Computed values

* ZrTeO5 (C2/c), electrons: HSE06 + SOC Seebeck coefficient at 900 K (doping 1e+18 per cm³) -570 μV/K, Seebeck coefficient at 900 K (doping 1e+19 per cm³) -372 μV/K, Seebeck coefficient at 900 K (doping 1e+20 per cm³) -186 μV/K
* K2PdS2 (Immm), electrons: HSE06 + SOC Seebeck coefficient at 900 K (doping 1e+18 per cm³) -731 μV/K, Seebeck coefficient at 900 K (doping 1e+19 per cm³) -533 μV/K, Seebeck coefficient at 900 K (doping 1e+20 per cm³) -335 μV/K, Seebeck coefficient at 900 K (doping 1e+21 per cm³) -141 μV/K
* NaHgCl3 (Pnma), holes: r²SCAN + SOC Seebeck coefficient at 900 K (doping 1e+18 per cm³) 782 μV/K, Seebeck coefficient at 900 K (doping 1e+19 per cm³) 583 μV/K, Seebeck coefficient at 900 K (doping 1e+20 per cm³) 386 μV/K, Seebeck coefficient at 900 K (doping 1e+21 per cm³) 196 μV/K
* Li4Sr3Si2N6 (C2/m), holes: r²SCAN + SOC Seebeck coefficient at 900 K (doping 1e+18 per cm³) 708 μV/K, Seebeck coefficient at 900 K (doping 1e+19 per cm³) 510 μV/K, Seebeck coefficient at 900 K (doping 1e+20 per cm³) 313 μV/K, Seebeck coefficient at 900 K (doping 1e+21 per cm³) 131 μV/K
* BaSn2F6 (C2/c), holes: HSE06 + SOC Seebeck coefficient at 900 K (doping 1e+18 per cm³) 784 μV/K, Seebeck coefficient at 900 K (doping 1e+19 per cm³) 586 μV/K, Seebeck coefficient at 900 K (doping 1e+20 per cm³) 387 μV/K, Seebeck coefficient at 900 K (doping 1e+21 per cm³) 190 μV/K
* tetragonal SrZnBi2 (I4/mmm, tetragonal), electron transport: r²SCAN + SOC (remark: The undoped crystal's own electrons and holes change the coefficient by 10 μV/K or more up to 10²⁰ per cm³ at 300 K, up to 10²¹ at 600 K and up to 10²¹ at 900 K, and the second set's often at heavier doping and lower temperature too. Those values hang on the overlap, and on giving electrons and holes the same relaxation time. r2SCAN can close a real gap. HSE06 gives these bands no gap) Seebeck coefficient at 900 K (doping 1e+18 per cm³) -51 μV/K, Seebeck coefficient at 900 K (doping 1e+19 per cm³) -52 μV/K, Seebeck coefficient at 900 K (doping 1e+20 per cm³) -57 μV/K, Seebeck coefficient at 900 K (doping 1e+21 per cm³) -70 μV/K
* TaON (C2/m), electrons: HSE06 + SOC Seebeck coefficient at 900 K (doping 1e+18 per cm³) -737 μV/K, Seebeck coefficient at 900 K (doping 1e+19 per cm³) -539 μV/K, Seebeck coefficient at 900 K (doping 1e+20 per cm³) -342 μV/K, Seebeck coefficient at 900 K (doping 1e+21 per cm³) -153 μV/K
* monoclinic strontium tetrafluoroberyllate (P21/c, monoclinic), p-type transport: HSE06 + SOC (remark: The holes are so heavy that they may hop rather than move in bands, which the calculation assumes) Seebeck coefficient at 900 K (doping 1e+18 per cm³) 892 μV/K, Seebeck coefficient at 900 K (doping 1e+19 per cm³) 693 μV/K, Seebeck coefficient at 900 K (doping 1e+20 per cm³) 495 μV/K, Seebeck coefficient at 900 K (doping 1e+21 per cm³) 297 μV/K
* rhombohedral ordered ZnSe0.75S0.25 (R3m, rhombohedral), p-type transport: HSE06 + SOC Seebeck coefficient at 900 K (doping 1e+18 per cm³) 628 μV/K, Seebeck coefficient at 900 K (doping 1e+19 per cm³) 431 μV/K, Seebeck coefficient at 900 K (doping 1e+20 per cm³) 245 μV/K, Seebeck coefficient at 900 K (doping 1e+21 per cm³) 112 μV/K
* trigonal aluminum cesium sulfate (P-3m1, trigonal), p-type transport: r²SCAN + SOC Seebeck coefficient at 900 K (doping 1e+18 per cm³) 862 μV/K, Seebeck coefficient at 900 K (doping 1e+19 per cm³) 664 μV/K, Seebeck coefficient at 900 K (doping 1e+20 per cm³) 465 μV/K, Seebeck coefficient at 900 K (doping 1e+21 per cm³) 265 μV/K
* trigonal SrMg2FeH8 (P-3m1, trigonal), electron transport: r²SCAN + SOC Seebeck coefficient at 900 K (doping 1e+18 per cm³) -704 μV/K, Seebeck coefficient at 900 K (doping 1e+19 per cm³) -506 μV/K, Seebeck coefficient at 900 K (doping 1e+20 per cm³) -309 μV/K, Seebeck coefficient at 900 K (doping 1e+21 per cm³) -130 μV/K
* chalcopyrite MgSnAs2, electron transport: r²SCAN + SOC Seebeck coefficient at 900 K (doping 1e+18 per cm³) -367 μV/K, Seebeck coefficient at 900 K (doping 1e+19 per cm³) -195 μV/K, Seebeck coefficient at 900 K (doping 1e+20 per cm³) -132 μV/K